1. monoclinic Lu6Se5 (C2/m, no. 12): HSE06 V/N 23.5 Å³ per atom